DFT results

harmonic transition-state theory on r2SCAN+rVV10//rev-vdW-DF2 gives the reaction CH3NH2* → CH2NH2* + H* on Al/Ni-terminated NiAl(110) (remark: the same calculation in rev-vdW-DF2 missed its lab check on barriers) a log10 k_fwd (s⁻¹) at 200 °C of -0.8, a log10 k_fwd (s⁻¹) at 300 °C of 1.5, a log10 k_fwd (s⁻¹) at 400 °C of 3.1, a log10(k_rev/s⁻¹) at 300 °C, per site at unit coverages of 5.2 and a log10 of the reaction probability per gas-surface collision at 300 °C of -5.3. r2SCAN+rVV10 gives an O-vacancy center near the dielectric/semiconductor interface of HfO2/SiO2/s-Si0.75Ge0.25(001) (strained to Si) (0.7 Å into the amorphous SiO2 from interface 1, the upper (001) face of Si0.75Ge0.25 against SiO2, total charge 0, reaction: Si-Si + H2 → Si-H + H-Si) (remark: one path at one site in one model; not checked against measurements) an energy of the transition state with respect to the neutral site plus free H2 of 1.50 eV and an E_FS relative to neutral site + H2(g) of -0.83 eV. ωB97M-V//r2SCAN+rVV10 predicts that the reaction Hf* + 4 Cl* + DME(g) → Hf vacancy + HfCl4(DME)(g) (DME = 1,2-dimethoxyethane) at a top Hf atom (originally bonded to 4 O and 3 Cl) on chlorinated (-111) facet of m-HfO2 carrying 9.2 Cl per square nanometre (1.31 nm² supercell) (remark: not checked against measurements; includes the strain of a crowded layer; may include a rearrangement of the surface) has an overall reaction energy per atom removed of 0.28 eV. DFT (PBEsol) predicts that the (311) twin boundary in rutile SnO2 (remark: from thin grains and few k-points, so it can be tenths of an eV off; the two grains' band edges are offset, which narrows the gap) has an E_HOMO − E_VBM,bulk of 0.14 eV and a lowest unoccupied level relative to the bulk CBM of 0.00 eV. r2SCAN meta-GGA gives a Ga atom (with a share of the trapped electrons; neighbours O at 1.93, 1.94 and 1.95 Å; nearest metal Zn at 2.51 Å; 1.57 Å from the defect) at an O vacancy (charge 0; the missing O was bonded to 2 Ga and 1 Zn; nearest metals Zn at 1.6 Å, Ga at 1.6 Å, Ga at 2.7 Å, Zn at 3.7 Å and Ga at 3.7 Å) in non-crystalline Ga-Zn oxide of metal composition Ga:Zn = 1:1 (remark: not checked against measurements; a learned potential made the glass; with the core hole its sign may differ) a Ga 1s binding energy shift in the initial-state approximation, relative to the Ga mean in the pristine film of -0.08 eV and an initial-state gallium 1s core-electron binding energy minus that of the same atom without the defect of -0.27 eV. ωB97M-V/SMD//B3LYP-D4 predicts that the aqueous cleavage of the Si-Ge bond of SiH2(OH)-GeH3 (a cluster model of SiGe) by water (3 further explicit waters, in pure water, associative path) (remark: this method missed its lab check; ωB97M-V's barriers for Ge and SiGe are far above those from measured etch rates) has a largest free energy barrier at 25 °C measured from the reactants or any preceding minimum of 94.0 kJ mol⁻¹ and a log10 k (Eyring, per bond, k in s⁻¹, 25 °C, pure water) of -3.7. DFT (PBEsol) predicts that Pt2Mo-type VNi2 (remark: not checked against measurements) has an areal ballistic conductance for transport normal to the (111) plane of 1.35 ×10¹⁵ S/m² and a ballistic conductance per area, mean over all planes of 1.12 ×10¹⁵ S/m². PBE0-D3(BJ)//ωB97X-D3(BJ) gives the gas-phase dissociative ionization e⁻ + C6H5Br → Ph⁺ + Br + 2 e⁻ (parent molecule: bromobenzene) a thermochemical threshold E_th(0 K) of 11.73 eV. r2SCAN meta-GGA predicts that Co on Zn's site in wurtzite ZnO (P63mc) has a Bader charge of the Co atom in charge state +1 of 1.58 e and a Bader charge of the Co atom in charge state 0 of 1.28 e. harmonic transition-state theory on optB88-vdW//rev-vdW-DF2 predicts that the reaction RhCl(PF3)* → RhCl* + PF3* on Rh(111) precovered with 4.0 I per nm² (1.01 nm² cell) (remark: the same calculation in rev-vdW-DF2 missed its lab check on clean surfaces' barriers; the barrier may be too high, as the path starts above the reactants' lowest state) has a log10 k_fwd (s⁻¹) at 200 °C of 0.2, a log10 k_fwd (s⁻¹) at 300 °C of 2.3, a log10 k_fwd (s⁻¹) at 400 °C of 3.7 and a log10(k_rev/s⁻¹) at 300 °C, per site at unit coverages of 1.2. r2SCAN ΔSCF on r2SCAN+rVV10 geometries predicts that a surface Co atom (bonded to H and 9 Co; level with the adsorbate-free surface's top heavy atom; one of 2 alike) beside reacted PhSH (split into C6H5S (on Co) and H (on Co)) on bare Co(0001) (coverage 1.19 per nm²) (remark: its lab check passed, but had no case like this; other products may be lower; about the mean of a spin-split line) has a XPS chemical shift of Co 2p3/2 from the substrate component of -0.04 eV, an initial-state component of the Co 2p3/2 binding energy shift with respect to the substrate line of -0.06 eV and a Co 2p3/2 core-level shift from the substrate line (final-state part only) of 0.02 eV. r2SCAN+rVV10 predicts that the reaction MoCl5 → MoCl4* + Cl* at a full inhibitor layer of (dimethylamino)trimethylsilane (bound by SiMe3(NMe2) → SiC5H14N* + ½ H2; 1.8 per nm²) on bare Pt(111) (1.67 nm² cell) (remark: an unconfirmed saddle; the inhibitors move aside, over an unknown barrier) has a Bader charge on the reacting Mo atom in the transition state of 1.71 e and a Bader charge on the reacting Cl atom in the transition state of -0.41 e. CCSD(T)//ωB97X-D3(BJ) predicts that gaseous SiEt(OMe) (name: ethyl(methoxo)silicon) (remark: not checked against measurements) has a vertical IP of 8.26 eV, an adiabatic ionization energy of 7.82 eV, an adiabatic electron affinity (EA_a) of 0.19 eV and an anion VDE of 0.34 eV. r2SCAN+rVV10 gives the reaction Cu* + 2 HCl(g) + pyridine(g) → CuCl2(py)(g) + H2(g) (py = pyridine) at the added Cu atom (originally bonded to 3 Cu) on Cu(111) with an adatom (1.37 nm² cell) (remark: not checked against measurements) an overall reaction energy per atom removed of -0.97 eV. ωB97M-V/SMD//B3LYP-D4 with 12 explicit outer waters predicts that the aqueous equilibrium [Bi(H2O)8]³⁺ ⇌ [Bi(OH)(H2O)5]²⁺ + 2 H2O + H⁺ (remark: this method missed its lab check; the method's mean absolute error on like measurements is 1.6 log units) has an acid dissociation constant (pKa) at 25 °C of 2.9 and a Δ_rG° at 25 °C of 16.6 kJ mol⁻¹. ωB97M-V/SMD//B3LYP-D4 predicts that the breaking of the Si-O bond in a cluster model of SiO2, Si(OSiH3)2(OH)-OH, on reaction with HF2⁻ in the aqueous phase (3 additional explicit H₂O, etchant at 1 mol L⁻¹, associative reaction path) (remark: this method missed its lab check; in ωB97M-V/SMD it lies below a neighboring minimum, so is no barrier from that side) has a G_rel of the 3rd TS (Si-O bond-breaking step, T = 25 °C, zero at isolated reactants) of 26.6 kJ mol⁻¹. r2SCAN meta-GGA gives Y3Rh3Ga8 (Immm) (crystal structure from r²SCAN, cell edges a, b, c in order of increasing length) a resistivity–mean free path product for transport along a, constant-λ approximation of 18.9 ×10⁻¹⁶ Ω m², a (ρ₀λ)_b, constant mean free path of 16.3 ×10⁻¹⁶ Ω m², a product of bulk resistivity and electron mean free path for current along c, with constant mean free path of 30.7 ×10⁻¹⁶ Ω m² and a ρ×λ figure of merit (constant mean free path, from the isotropic average of the conductivity tensor) of 20.4 ×10⁻¹⁶ Ω m². optB88-vdW//r2SCAN+rVV10 gives the reaction O-[C4H12NSi]* + Mo(NtBu)2(NMe2)2 → O-Mo(NtBu)2(NMe2)* + [C4H12NSi]NMe2 (Mo(NtBu)2(NMe2)2 = bis(tert-butylimido)bis(dimethylamido)molybdenum) at a full inhibitor layer of bis(dimethylamino)dimethylsilane (bound by SiMe2(NMe2)2 + H* → SiC4H12N* + C2H7N; 2.1 per nm²) on amorphous SiO2 surface with an OH density of 4.1 nm⁻² (surface cell area 1.45 nm²) (remark: not checked against measurements; one patch of a glass that a learned potential made; the slab has a lower form) an energy change of reaction from isolated reactants to adsorbed products of 0.20 eV and a reaction energy between isolated reactants and isolated products of 0.05 eV. RPBE gives SiH4 on the bare (010) surface of orthorhombic NiSi (Pnma, b the shortest lattice parameter) (non-dissociative adsorption, θ = 0.89 nm⁻²) (remark: not checked against measurements; the thin slab distorts; the surface is metastable, as it has a lower form; at best metastable, as a reacted form is lower in r2SCAN+rVV10) an E_slab+ads − E_slab − E_ads,free of -0.20 eV. r2SCAN+rVV10 with HSE06 band edges + a hydrogenic model with r2SCAN's band mass predicts that O-site P (PO) in tetragonal SnO (under the most favourable growth conditions for the dopant, Δμ_P = -1.46 eV and Δμ_O = -2.93 eV relative to the elemental phases) (remark: an unsure finite-size correction; not converged with the cell's size; not checked against measurements) has a formation energy at the VBM for charge state 0 of 3.58 eV. ωB97M-V//ωB97X-D3(BJ) gives gaseous Si(OMe)3(OPh) (name: trimethoxy(phenoxy)silane) a change in cation energy upon geometry optimization from the neutral structure of -0.50 eV. rev-vdW-DF2 gives the reaction CH2* + O* → CH* + OH* on the Mo(321) surface a C–H distance in the transition state, breaking bond of 1.42 Å, a length of the forming H-O bond in the transition state of 1.25 Å, a ν‡ (magnitude of the imaginary frequency, fixed slab) of 1461 cm^-1, a transition-state net Bader charge of the adsorbate of -1.71 e and a ZPE correction to the forward barrier of -0.11 eV. r2SCAN+rVV10 predicts that free-standing GaSe monolayer with an Ni adatom (remark: the same atoms are lower as another defect; such values missed their lab check) has a (2−/−) thermodynamic transition level above the valence band edge of 2.84 eV, a (2−/−) thermodynamic transition level below the conduction band edge of -0.25 eV and a defect level ε(-1/-2) with respect to the vacuum level of -3.24 eV. ωB97M-V//PBE0-D3(BJ) predicts that gaseous ZrCl (remark: spin-orbit coupling is treated only roughly; a ground state's spin is unsure) has an E(BS doublet) − E(quartet) of 0.8 kJ mol⁻¹.